Computed values

Within PBEsol on HSE06 geometries, a Mg_{C}-Sn_{C} pair in C (carbon) [No. 227] (charge -1, spin 1/2, about C1 symmetry, nucleus: C with 4 C at 1.51 to 1.55 Å, 2.26 Å from the atom with the most spin) is found to have a ¹³C Fermi contact term a of 28.7 MHz, a ¹³C anisotropic hyperfine parameter b (A∥ = a + 2b) of 1.57 MHz and a spin-up minus spin-down electron count in the atom's Voronoi cell of 0.020 electrons. Within r²SCAN on HSE06 geometries, Sc on Si's site next to vanadium (V, which isn't a vacancy) on Si's site in 4H-SiC [P63mc] (4H polytype, charge +1, spin 1/2, on the quasi-cubic site of Si and the quasi-cubic site of Si, about C1 symmetry, nucleus: C with 4 Si at 1.90 to 1.95 Å and 1 Sc at 2.94 Å, 3.17 Å from the atom with the most spin) (remark: in a test radical the isotropic part was over 25% off the all-electron value) is found to have a ¹³C Fermi contact term a of 7.42 MHz and a ¹³C anisotropic hyperfine parameter b (A∥ = a + 2b) of 3.49 MHz.